Relaxed structures from a DFT study of interstitial Be at the In core of the 30° Shockley partial in InP (F-43m)

They can include metastable forms and reference structures, such as a clean host or a free molecule. Learned potentials proposed many of the starting structures, and made any amorphous part.

The defect in the dipole's cell (BeIn288P288), relaxed in r2SCAN:
577
Lattice="22.3452 -20.4671 0.9988 21.172 20.4671 -0.9253 0 0 16.707" pbc="T T T"
In 29.909 10.64 -0.351
In 13.01 7.166 -0.302
In 27.546 7.226 -0.277
P 13.033 9.724 -0.33
P 27.511 9.782 -0.266
In 15.442 10.622 -0.25
P 17.893 6.386 -0.219
P 25.141 6.378 -0.209
In 20.309 7.23 -0.193
P 20.28 9.786 -0.202
In 22.692 10.635 -0.206
P 15.477 13.186 -0.215
P 22.695 13.191 -0.161
In 17.896 14.041 -0.154
In 25.098 14.046 -0.201
P 17.967 16.6 -0.062
P 25.125 16.599 -0.113
In 15.862 0.433 0.038
In 20.386 17.473 -0.049
P 13.523 -0.486 0.146
P 18.305 -3.835 0.21
In 20.713 -2.985 0.175
In 28.018 -2.986 0.238
In 13.553 -3.04 0.298
P 30.54 -7.235 0.416
P 33 -3.772 0.424
In 11.179 -6.568 0.485
In 32.967 -6.353 0.543
P 11.228 -4.053 0.498
P 8.739 -7.284 0.618
In 6.343 -3.003 0.74
In 35.426 -2.939 0.888
P 6.385 -0.441 0.875
In 4.05 0.472 0.993
P 42.935 -0.434 1.097
In 40.533 0.425 1.155
P 4.403 3.005 1.249
P 35.623 -0.403 1.292
In 6.856 3.833 1.311
P 6.921 6.389 1.431
In 35.923 3.89 1.512
P 9.971 -0.638 1.636
P 35.968 6.441 1.553
In 9.361 7.201 1.632
P 11.895 2.911 1.729
P 33.519 3.128 1.657
In 31.152 7.269 1.669
P 31.134 9.82 1.715
In 11.801 10.659 1.706
In 28.836 3.818 1.835
P 14.258 6.353 1.8
P 28.764 6.382 1.795
P 16.66 9.78 1.848
In 26.303 10.644 1.822
P 31.287 -0.469 1.918
P 26.433 2.971 1.928
In 14.31 3.802 1.863
P 21.52 6.38 1.9
In 16.674 7.222 1.866
In 23.93 7.23 1.878
P 23.899 9.787 1.877
In 19.077 10.632 1.892
P 19.096 13.19 1.936
P 26.3 13.197 1.871
In 21.507 14.048 1.942
In 26.593 0.416 2.032
P 19.183 2.974 1.954
In 21.593 3.825 1.958
P 21.566 16.606 2.035
In 23.974 17.474 2.004
P 24.19 -0.44 2.093
In 19.351 0.425 2.13
P 16.952 -0.434 2.188
In 12.244 0.402 2.15
P 19.52 -17.483 2.294
In 21.927 -16.618 2.25
P 22.003 -14.06 2.337
In 24.419 -13.209 2.347
In 22.004 -6.39 2.348
P 21.94 -3.835 2.269
In 17.112 -2.986 2.304
In 24.355 -2.991 2.277
In 33.513 0.665 2.313
In 17.199 -13.19 2.397
P 17.205 -10.636 2.427
P 24.448 -10.65 2.38
In 19.614 -9.792 2.38
In 26.871 -9.805 2.429
P 19.592 -7.236 2.364
P 26.865 -7.246 2.4
In 14.758 -6.407 2.45
P 14.716 -3.85 2.412
P 29.246 -3.838 2.371
In 31.672 -2.963 2.43
In 29.29 -6.396 2.482
In 9.962 -3.102 2.48
P 31.731 -10.691 2.584
In 12.375 -9.82 2.561
P 12.36 -7.269 2.609
P 34.17 -7.233 2.667
In 7.531 -6.43 2.711
P 7.557 -3.879 2.778
In 7.816 0.43 2.808
In 36.602 -6.408 2.86
P 36.665 -3.848 2.953
In 39.106 -3.01 3.034
P 2.964 -0.434 3.101
P 39.364 -0.459 3.242
In 0.574 0.439 3.156
In 36.975 0.376 3.354
P 8.132 2.928 3.384
P 37.095 2.962 3.565
P 10.585 6.303 3.744
In 34.774 7.277 3.655
In 10.592 3.72 3.754
In 32.376 3.993 3.77
P 32.344 6.522 3.774
P 13.011 9.774 3.809
In 29.925 10.667 3.808
P 30.032 2.973 3.918
In 13.004 7.202 3.857
In 27.544 7.265 3.868
P 27.52 9.816 3.896
In 15.433 10.631 3.925
In 30.117 0.386 4.033
P 15.536 2.956 3.985
P 22.813 2.973 4.05
In 17.959 3.815 4.033
In 25.213 3.83 4.004
P 17.892 6.373 3.966
P 25.148 6.387 3.957
In 20.31 7.224 3.99
P 20.288 9.783 3.981
In 22.7 10.639 3.974
P 15.459 13.194 3.959
P 22.713 13.199 4.021
In 17.881 14.039 4.026
In 25.121 14.059 3.979
P 17.946 16.597 4.126
P 25.186 16.62 4.066
In 20.363 17.465 4.134
P 20.586 -0.437 4.204
P 27.729 -0.45 4.167
In 15.671 0.414 4.244
In 22.978 0.421 4.169
P 23.126 -17.471 4.336
In 25.547 -16.61 4.345
In 18.314 -16.625 4.392
P 25.628 -14.053 4.44
In 20.798 -13.206 4.432
P 23.217 -7.24 4.445
P 18.331 -3.84 4.387
P 25.574 -3.843 4.388
In 20.735 -2.988 4.355
In 27.993 -2.991 4.428
P 13.227 -0.44 4.374
P 18.39 -14.062 4.471
In 28.054 -13.207 4.511
P 20.818 -10.646 4.467
P 28.095 -10.645 4.531
In 16.007 -9.795 4.527
In 23.233 -9.797 4.465
P 15.984 -7.244 4.522
In 18.388 -6.393 4.455
In 25.639 -6.4 4.477
In 13.482 -2.989 4.479
P 13.605 -10.648 4.618
P 30.54 -7.222 4.594
P 32.986 -3.722 4.601
In 30.524 -9.796 4.651
In 11.117 -6.355 4.669
In 32.959 -6.31 4.719
P 11.061 -3.764 4.69
P 8.734 -7.248 4.788
In 6.431 -2.998 4.911
In 35.454 -2.97 5.044
P 6.725 -0.437 5.002
In 4.277 0.43 5.143
In 33.57 0.667 5.115
P 42.885 -0.443 5.293
In 40.501 0.432 5.366
P 4.439 2.984 5.418
P 35.816 -0.461 5.48
In 6.88 3.817 5.47
P 6.932 6.379 5.595
In 35.95 3.907 5.662
P 35.981 6.455 5.731
P 33.559 3.123 5.841
In 9.364 7.204 5.801
P 11.843 2.88 5.933
In 28.779 3.904 5.937
In 31.128 7.338 5.86
P 31.128 9.874 5.895
In 11.799 10.669 5.873
In 14.278 3.785 6.042
P 14.236 6.347 5.963
P 28.741 6.451 5.954
In 16.659 7.217 6.04
P 16.649 9.779 6.022
In 26.311 10.63 6.003
P 31.435 -0.361 6.133
P 19.197 2.975 6.131
P 26.409 2.985 6.097
In 21.608 3.822 6.137
P 21.532 6.377 6.078
In 23.942 7.225 6.053
P 23.905 9.781 6.056
In 19.07 10.63 6.067
P 19.088 13.19 6.113
P 26.3 13.183 6.056
In 21.502 14.048 6.115
In 26.517 0.428 6.23
P 21.565 16.607 6.206
In 23.975 17.482 6.165
P 16.981 -0.44 6.289
P 24.137 -0.443 6.287
In 19.376 0.425 6.272
In 21.923 -16.612 6.431
P 19.514 -17.477 6.47
P 22.003 -14.054 6.515
In 24.417 -13.195 6.526
P 19.595 -7.232 6.549
In 22.008 -6.389 6.532
P 14.719 -3.853 6.539
P 21.945 -3.834 6.459
P 29.266 -3.809 6.544
In 17.114 -2.99 6.462
In 24.362 -2.991 6.47
In 17.212 -13.182 6.571
P 17.211 -10.628 6.612
P 24.452 -10.637 6.557
In 19.62 -9.787 6.561
In 26.875 -9.791 6.611
P 26.876 -7.23 6.58
In 14.767 -6.406 6.607
In 31.674 -2.881 6.63
In 12.106 0.398 6.569
In 12.381 -9.809 6.695
P 12.366 -7.263 6.697
In 29.302 -6.373 6.663
P 31.731 -10.689 6.758
P 34.161 -7.225 6.834
In 7.531 -6.452 6.904
In 9.929 -3.102 6.92
In 36.593 -6.404 7.045
P 7.53 -3.905 7
P 36.647 -3.844 7.148
In 39.084 -3.002 7.22
P 2.985 -0.423 7.199
In 7.677 0.445 7.234
In 0.584 0.438 7.296
P 39.33 -0.449 7.457
In 36.953 0.447 7.571
P 8.088 2.962 7.585
P 9.93 -0.629 7.746
P 37.109 3.007 7.735
In 34.774 7.313 7.824
In 10.561 3.737 7.949
In 32.34 4.015 7.879
P 10.576 6.313 7.919
P 32.349 6.545 7.932
P 29.963 3.157 8.045
In 13 7.202 8.027
P 13.011 9.77 7.972
In 29.914 10.643 8.013
In 30.083 0.64 8.051
P 17.898 6.387 8.137
P 25.145 6.382 8.146
In 27.546 7.241 8.074
P 27.513 9.794 8.088
In 15.429 10.639 8.102
In 22.698 10.631 8.149
P 15.449 13.204 8.145
P 15.561 2.968 8.15
P 22.816 2.971 8.238
In 17.973 3.835 8.202
In 25.22 3.827 8.195
In 20.316 7.228 8.162
P 20.286 9.784 8.155
P 22.699 13.188 8.195
In 17.875 14.048 8.203
In 25.104 14.04 8.155
P 25.129 16.594 8.242
P 27.764 -0.405 8.299
P 17.947 16.607 8.303
In 20.371 17.472 8.31
P 20.55 -0.429 8.398
In 15.866 0.436 8.393
In 22.956 0.418 8.377
P 23.129 -17.473 8.508
In 25.554 -16.614 8.506
In 20.719 -2.981 8.532
P 13.526 -0.483 8.499
In 18.337 -16.611 8.576
P 25.629 -14.057 8.607
In 20.806 -13.197 8.612
P 20.829 -10.639 8.644
In 23.243 -9.786 8.645
P 23.237 -7.228 8.623
In 18.378 -6.384 8.634
P 18.31 -3.829 8.567
P 25.623 -3.814 8.57
In 28.058 -2.945 8.618
P 18.398 -14.051 8.65
In 28.059 -13.222 8.68
P 28.094 -10.657 8.706
In 15.998 -9.78 8.703
P 15.967 -7.226 8.703
In 25.658 -6.374 8.659
In 13.555 -3.037 8.652
P 13.584 -10.602 8.795
In 30.521 -9.806 8.83
P 30.535 -7.233 8.772
In 11.182 -6.565 8.84
P 32.96 -3.754 8.775
In 32.953 -6.333 8.908
P 11.231 -4.049 8.852
P 8.742 -7.281 8.976
In 6.346 -3.007 9.094
In 35.384 -2.942 9.212
P 6.387 -0.444 9.23
In 4.052 0.468 9.353
P 42.917 -0.434 9.471
P 35.594 -0.377 9.577
In 40.512 0.425 9.558
P 4.402 3.001 9.605
In 6.855 3.828 9.665
In 35.975 3.921 9.839
P 6.918 6.382 9.785
In 33.367 0.83 9.931
P 35.976 6.465 9.897
P 9.974 -0.638 9.989
P 33.522 3.287 9.991
In 9.359 7.192 9.984
In 11.802 10.646 10.044
P 31.14 -0.404 10.079
P 11.894 2.915 10.079
P 14.249 6.368 10.13
In 31.155 7.284 10.069
P 31.138 9.832 10.088
In 14.307 3.814 10.205
In 28.805 3.878 10.198
P 28.756 6.428 10.165
In 16.669 7.228 10.214
In 23.936 7.229 10.236
P 16.652 9.787 10.195
P 23.904 9.785 10.234
In 19.071 10.634 10.242
In 26.31 10.636 10.186
P 26.305 13.191 10.229
P 19.187 2.976 10.31
P 26.426 2.981 10.291
In 21.6 3.825 10.316
P 21.526 6.38 10.257
P 19.089 13.192 10.285
In 21.502 14.046 10.293
In 26.604 0.427 10.412
P 21.562 16.604 10.387
In 23.972 17.47 10.357
P 16.955 -0.43 10.543
P 24.2 -0.432 10.464
In 12.246 0.405 10.502
In 19.355 0.427 10.49
In 21.927 -16.617 10.609
P 21.95 -3.829 10.625
In 24.367 -2.984 10.633
P 19.517 -17.481 10.656
P 22.003 -14.058 10.694
In 17.211 -13.177 10.747
In 24.419 -13.204 10.701
P 24.453 -10.644 10.734
In 19.622 -9.785 10.733
P 19.599 -7.23 10.718
In 22.012 -6.384 10.702
P 29.318 -3.802 10.737
In 17.113 -2.982 10.659
P 17.212 -10.625 10.78
In 26.876 -9.794 10.785
P 26.887 -7.23 10.758
In 14.76 -6.403 10.805
In 29.319 -6.371 10.848
P 14.717 -3.847 10.767
In 9.964 -3.102 10.835
P 31.729 -10.705 10.936
In 12.38 -9.814 10.921
In 31.787 -2.974 10.909
P 12.363 -7.265 10.965
P 34.149 -7.259 11.028
In 7.534 -6.433 11.07
P 7.56 -3.882 11.133
In 36.561 -6.377 11.219
In 7.819 0.427 11.16
P 36.614 -3.802 11.316
In 39.065 -2.991 11.389
P 2.959 -0.438 11.458
In 0.567 0.434 11.519
P 39.226 -0.431 11.608
P 8.133 2.924 11.737
In 36.804 0.42 11.767
P 37.073 2.986 11.921
In 34.772 7.261 12.015
In 10.592 3.715 12.107
P 10.584 6.295 12.096
P 32.359 6.457 12.149
In 33.244 -0.857 12.16
In 32.377 3.908 12.198
In 13.006 7.189 12.203
P 13.01 9.756 12.155
In 29.927 10.664 12.182
P 15.53 2.962 12.331
P 30.009 3.005 12.272
P 17.887 6.374 12.314
P 25.149 6.388 12.323
In 20.306 7.225 12.34
In 27.549 7.256 12.261
P 20.285 9.783 12.329
P 27.522 9.809 12.267
In 15.424 10.637 12.273
In 22.698 10.637 12.327
P 15.449 13.205 12.299
In 25.121 14.056 12.331
In 30.183 0.451 12.351
P 22.817 2.974 12.411
In 17.955 3.817 12.383
In 25.217 3.832 12.373
P 22.712 13.197 12.37
In 17.873 14.047 12.372
P 25.187 16.618 12.417
P 27.801 -0.439 12.532
In 22.987 0.422 12.537
P 17.933 16.606 12.467
In 20.354 17.466 12.481
P 20.592 -0.436 12.563
In 15.666 0.419 12.594
P 23.12 -17.477 12.694
In 25.54 -16.618 12.699
P 18.33 -3.841 12.74
P 25.596 -3.833 12.741
In 20.734 -2.988 12.706
P 13.225 -0.439 12.727
In 18.308 -16.625 12.752
P 18.383 -14.062 12.826
P 25.616 -14.064 12.794
In 20.793 -13.205 12.787
P 20.818 -10.645 12.821
In 23.234 -9.794 12.819
P 23.224 -7.235 12.799
In 18.387 -6.396 12.808
In 25.647 -6.391 12.83
In 13.481 -2.989 12.834
In 28.025 -2.989 12.777
In 28.041 -13.228 12.865
P 28.073 -10.672 12.886
In 16.004 -9.802 12.882
P 15.982 -7.249 12.876
P 13.604 -10.662 12.973
In 30.501 -9.848 13.007
P 30.518 -7.293 12.957
In 11.117 -6.357 13.027
P 11.061 -3.766 13.046
P 33.028 -4.057 13.066
P 8.735 -7.251 13.15
In 32.975 -6.555 13.208
In 6.431 -2.999 13.263
P 6.728 -0.439 13.354
In 35.394 -2.994 13.456
In 4.28 0.426 13.493
P 42.844 -0.439 13.64
In 40.446 0.427 13.707
P 4.438 2.979 13.77
In 6.878 3.807 13.823
P 35.51 -0.347 13.891
P 6.927 6.366 13.948
In 35.905 3.86 14.036
Be 33.605 0.754 14.091
P 35.957 6.413 14.092
P 33.573 2.879 14.183
In 9.361 7.181 14.159
In 31.147 7.291 14.235
P 11.841 2.879 14.287
P 14.232 6.343 14.318
P 28.757 6.401 14.334
P 31.132 9.835 14.257
In 11.826 10.556 14.273
P 31.693 -0.326 14.448
In 14.276 3.782 14.395
In 28.805 3.842 14.362
P 21.524 6.379 14.431
In 16.654 7.215 14.389
In 23.934 7.227 14.411
P 16.646 9.777 14.365
P 23.899 9.782 14.411
In 19.067 10.63 14.414
In 26.305 10.631 14.364
P 26.296 13.184 14.412
P 19.191 2.974 14.483
P 26.416 2.972 14.463
In 21.602 3.824 14.491
P 19.089 13.19 14.453
In 21.503 14.048 14.462
P 21.566 16.607 14.549
In 23.975 17.483 14.512
P 16.974 -0.442 14.639
P 24.171 -0.442 14.644
In 19.369 0.424 14.623
In 26.565 0.417 14.592
P 19.5 -17.482 14.828
In 21.911 -16.615 14.784
P 21.941 -3.837 14.809
In 17.11 -2.993 14.814
In 24.357 -2.993 14.81
P 21.995 -14.057 14.869
In 17.189 -13.207 14.928
In 24.411 -13.197 14.88
P 24.449 -10.639 14.911
In 19.609 -9.798 14.914
P 19.589 -7.241 14.902
P 26.881 -7.228 14.932
In 22.002 -6.394 14.882
P 14.716 -3.859 14.892
P 29.301 -3.798 14.896
In 12.105 0.397 14.923
P 17.199 -10.648 14.966
In 26.873 -9.791 14.964
In 14.763 -6.414 14.961
In 29.314 -6.372 15.008
In 31.751 -2.932 14.957
P 31.732 -10.719 15.116
In 12.378 -9.825 15.052
P 12.364 -7.277 15.052
P 34.225 -7.37 15.28
In 7.526 -6.448 15.259
In 9.928 -3.102 15.275
In 36.608 -6.415 15.403
P 7.528 -3.902 15.354
P 36.659 -3.843 15.515
P 2.984 -0.422 15.543
In 39.093 -2.997 15.574
In 0.583 0.438 15.627
In 7.677 0.444 15.587
P 39.262 -0.439 15.798
In 36.865 0.454 15.939
P 8.088 2.96 15.941
P 9.93 -0.63 16.1
P 37.091 3.008 16.112
In 32.396 3.859 16.233
In 34.757 7.279 16.187
In 10.56 3.73 16.307
P 10.577 6.304 16.281
P 32.36 6.421 16.283
P 30.017 2.984 16.429
In 30.22 0.432 16.484
P 15.557 2.965 16.505
P 22.811 2.968 16.589
In 17.968 3.834 16.554
In 25.216 3.822 16.551
P 20.545 -0.433 16.745
P 27.818 -0.441 16.658
In 22.952 0.414 16.717
P 23.129 -17.474 16.855
In 18.319 -16.616 16.933
In 25.553 -16.614 16.856
P 25.593 -3.835 16.915
P 18.388 -14.057 17.006
P 25.628 -14.057 16.959
In 20.796 -13.203 16.966
In 28.058 -13.223 17.03
P 20.82 -10.646 16.998
In 23.234 -9.796 16.997
P 23.223 -7.238 16.975
In 18.371 -6.392 16.986
In 25.644 -6.393 17.004
P 28.095 -10.658 17.057
P 13.575 -10.632 17.15
In 15.987 -9.797 17.058
P 15.961 -7.24 17.056
In 30.524 -9.809 17.176
